We ran DFT-PBEsol on the (150) SrNiIn4 surface [Cmcm, No. 63] (non-spin-polarized) and found that its surface energy per unit area is 0.84 J m⁻².

We ran DFT-r2SCAN on Co4Ir5 [Immm] and found that its theoretical density is 17.15 g/cm^3, its energy relative to the most stable decomposition products is 71 meV per atom, its cohesive energy per atom is 5.99 eV atom⁻¹ and its D(E_F) is 1.04 per eV per atom.

We ran a fit to the RPA's screening (on r2SCAN's bands) on tristrontium aluminate (Sr3Al2O6) [I4/mmm, No. 139] and found that its screening parameter μ is 1.44 Å⁻¹.

When Nb2CuSi2 [P4/mbm] (element: Cu) is calculated with r2SCAN, harmonic, the lowest optical phonon frequency ω_opt(Γ) in r2SCAN (< 0 if imaginary) is 18 cm^-1, the ω_max(Γ) (r2SCAN, no LO-TO splitting) is 505 cm^-1, the lowest r2SCAN phonon frequency at zone-boundary points q = G/2 (negative if imaginary) is 71 cm^-1, the largest imaginary phonon frequency (r2SCAN, given as negative, 0 if none) is 0 cm^-1, the maximum phonon frequency (r2SCAN) is 505 cm^-1 and the r²SCAN mean phonon frequency is 231 cm^-1.